Simulation summary

Task: estimate the r2SCAN result for Hf$_{4}$MnIr$_{2}$ (space group R$\bar{3}$m).
Answer: colour CIELAB (L*) 75, colour CIELAB (a*) -1, colour CIELAB (b*) -1 and colour CIELAB (C*) 2

Q: What does r2SCAN give for HfPTe (space group Immm)?
A: The colour CIELAB (L*) is 68, the colour CIELAB (a*) is 1, the colour CIELAB (b*) is -1 and the colour CIELAB (C*) is 2.

Q: What does r2SCAN give for LaMgAuGe$_{2}$ (space group I$\bar{4}$m2)?
A: The colour CIELAB (L*) is 76, the colour CIELAB (a*) is -2, the colour CIELAB (b*) is -1 and the colour CIELAB (C*) is 2.

Task: estimate the r2SCAN result for YPt$_{4}$Au (space group F$\bar{4}$3m).
Answer: colour CIELAB (L*) 79, colour CIELAB (a*) -4, colour CIELAB (b*) -3 and colour CIELAB (C*) 5

Q: What does r2SCAN give for VRhPt$_{2}$ (space group P4/mmm)?
A: The colour CIELAB (L*) is 85, the colour CIELAB (a*) is 0.00, the colour CIELAB (b*) is -2 and the colour CIELAB (C*) is 2.

Q: What does r2SCAN give for La$_{2}$CeYN$_{4}$ (space group P2/m)?
A: The colour CIELAB (L*) is 57, the colour CIELAB (a*) is -4, the colour CIELAB (b*) is -3 and the colour CIELAB (C*) is 5.

Task: estimate the r2SCAN result for Pd2Cu2Au5 (space group P-1).
Answer: colour CIELAB (L*) 81, colour CIELAB (a*) 2, colour CIELAB (b*) 6 and colour CIELAB (C*) 6

Task: estimate the r2SCAN result for Zr$_{5}$CAs$_{3}$ (space group P6$_{3}$/mcm).
Answer: colour CIELAB (L*) 77, colour CIELAB (a*) 2, colour CIELAB (b*) 3 and colour CIELAB (C*) 4

Q: What does r2SCAN give for Ta$_{2}$Pd$_{9}$Te (space group P4/mmm)?
A: The colour CIELAB (L*) is 81, the colour CIELAB (a*) is -3, the colour CIELAB (b*) is 2 and the colour CIELAB (C*) is 4.

Task: estimate the r2SCAN result for Mn$_{7}$GaN$_{2}$ (space group P4/mmm).
Answer: colour CIELAB (L*) 73, colour CIELAB (a*) 1, colour CIELAB (b*) 4 and colour CIELAB (C*) 4

Task: estimate the r2SCAN result for PdAgAu$_{6}$ (space group P4/mmm).
Answer: colour CIELAB (L*) 81, colour CIELAB (a*) 3, colour CIELAB (b*) 7 and colour CIELAB (C*) 7

Task: estimate the r2SCAN result for Pd2AgZn5 (space group I4/mmm).
Answer: colour CIELAB (L*) 90, colour CIELAB (a*) -4, colour CIELAB (b*) 23 and colour CIELAB (C*) 23